Computed values

| formula | case | method | remark | result |
|---|---|---|---|---|
| 2,2,6,6-tetramethyl-3,5-heptanedione (enol) adsorbed on α-cristobalite SiO2(101) with 4.9 single silanols per nm² | coverage 0.61 per nm², intact | r²SCAN+rVV10 | this method missed its lab check | adsorption energy, defined as E(adsorbate/surface) − E(surface) − E(free adsorbate) -1.17 eV |
| 2-dimethylaminoethanol adsorbed on bare Cu(111) | coverage 1.14 per nm², intact | r²SCAN+rVV10 | this method missed its lab check | adsorption energy, defined as E(adsorbate/surface) − E(surface) − E(free adsorbate) -1.04 eV |
| BuPO3H2 adsorbed on amorphous Si2N2O with 1.7 NH2, 3.4 OH and 3.4 NH per nm² | coverage 0.85 per nm², intact | RPBE-D3//r²SCAN+rVV10 | not checked against measurements; one small patch, and a learned potential made the glass; the surface is metastable, as it has a lower form | adsorption energy, defined as E(adsorbate/surface) − E(surface) − E(free adsorbate) -1.34 eV |
| clean α-Al2O3(1-102) with an adsorbed Cl atom | coverage 0.82 per nm² | rev-vdW-DF2//r²SCAN+rVV10 | not checked against measurements | adsorption energy, defined as E(adsorbate/surface) − E(surface) − E(free adsorbate) -1.58 eV; ΔE_ads relative to ½ Cl2(g) -0.16 eV |